First-principles data

GeSi3 [#122] was studied in an independent-particle absorption spectrum (r²SCAN, shifted to G0W0's gap) (remark: by direct transitions alone, 1.50 eV above the indirect gap), where its E(α = 1 μm⁻¹) equals 2.75 eV.

Within r2SCAN meta-GGA, Ca6FNSn2 [#225] is found to have a V/N of 23.4 Å³ per atom.

CuAl3As2Te2 [P-4m2] was studied in r2SCAN meta-GGA, where its electronic dielectric permittivity ε_el (r2SCAN meta-GGA) equals 8.51.

Within r2SCAN meta-GGA, TiVAl2 [P4/mmm] is found to have a modulus of rigidity (G) of 67 GPa and an elastic modulus (E) of 169 GPa.

Within r²SCAN+rVV10, Ba3O4Zn(001) [#62] is found to have a surface energy σ of 0.77 J/m2.

The (151) surface of YHg2Te [Cmcm] was studied in r²SCAN+rVV10, where its electron work function equals 3.39 eV.

Within Boltzmann equation in r²SCAN+U, MnO4SnZn [#91] (temperature: 300) is found to have a mean phonon Γ/ω at room temperature (r2SCAN+U BTE) of 1.83 % and a relative contribution of phonon coherences to the lattice thermal conductivity at room temperature (BTE, r2SCAN+U) of 4.04 %.

Within r2SCAN meta-GGA, Zr2SiAs3 [P-4m2] is found to have a density of 6.49 g cm⁻³, an E_compound − E_competing phases of 32 meV/atom, an energy of cohesion of 5.00 eV atom⁻¹ and a total DOS at the Fermi energy of 0.27 per eV per atom.

Within r2SCAN meta-GGA, AsBiOSr4 [#107] is found to have a computed VBM–CBM gap of 1.47 eV.

Ba2Fe3O8Y [#123] was studied in r²SCAN+U (remark: without scattering by spins), where its κ_L along a at room temperature (BTE, r2SCAN+U) equals 5.60 W m-1 K-1, its lattice thermal conductivity along the b axis at room temperature (BTE, r2SCAN+U) equals 5.60 W m-1 K-1, its c-axis lattice thermal conductivity at room temperature from the Boltzmann transport equation with r2SCAN+U equals 2.50 W m-1 K-1, its phonon thermal conductivity κ_ph in the direction where it is highest, from the Boltzmann equation with r2SCAN+U at room temperature equals 5.60 W m-1 K-1 and its average κ_L at room temperature without isotope scattering (r2SCAN+U, phonon BTE) equals 4.58 W m-1 K-1.

AgCr2Te4 [#227] was studied in r²SCAN, with independent particles, where its thin-film extinction coefficient (k) at λ = 193 nm equals 1.44 and its film refractive index at 193 nm equals 1.63.

As measured, Fe3Si (Fm-3m) has a band gap of 0 eV (metallic, no gap). Fe3Si [#121] was studied in r2SCAN meta-GGA, where its computed VBM–CBM gap equals 0.00 eV.

Within full matrix elements in PBEsol, on HSE06's bands, AgO2Sc [#194] is found to have a hole mobility calculated with full matrix elements of 8 cm² V⁻¹ s⁻¹.

Within r2SCAN meta-GGA, Cu2MgSiTe4 [#121] is found to have a V/N of 27.7 Å³ per atom.

Within r²SCAN, for the best-conducting or the mean polarisation, B27 BHf (remark: above a zero of ε1 at 1.73 eV that is too damped to count) is found to have a lowest plasmon energy ħω_p (highest-conductivity or averaged polarization) of 20.71 eV.

Within at 0 K, r²SCAN+rVV10, Al2GeSe [#122] is found to have a largest component of the clamped Pockels tensor of 2.39 pm/V, a largest n³r at constant strain of 66.4 pm/V and a clamped n³r/ε in the optimal direction (ε parallel to the applied field) of 5.49 pm/V.

Within strained cells' stresses (r²SCAN), rock-salt MgSe is found to have a longitudinal elastic modulus (AMSET input) of 128 GPa.

CdIn3AsTe4 [P1] was studied in HSEsol, where its total magnetic moment per atom equals 0.00 Bohr magnetons per atom.

Au2S2SeSn [#36] was studied in HSE06+D3, where its computed smallest valence-to-conduction band separation at the same k-point equals 2.18 eV, its computed E_g (with SOC) equals 2.00 eV, its density equals 7.34 g cm⁻³ and its E_compound − E_competing phases equals 115 meV/atom.

Ir2Si2U [#139] was studied in Meep, on r²SCAN, where its ER of the wire-grid polarizer (WGP) at 193 nm equals 28.6 dB and its wire-grid transmittance T at λ = 193 nm equals 28 %.

Within r²SCAN+rVV10, AgAlMg2S4 [#121] is found to have a computed VBM–CBM gap of 2.93 eV.

sapphire (Al2O3) was studied in r2SCAN meta-GGA, where its largest eigenvalue of κ_lat (r2SCAN, phonon BTE, T = 300 K) equals 38.19 W m-1 K-1.

PbCd2O4 [Pbam] was studied in r2SCAN meta-GGA, where its formation energy per atom equals -1.18 eV atom⁻¹.

GeIr2Sr2 [#15] was studied in r²SCAN, from the Fermi surface, where its mean plasma frequency equals 1.77 eV.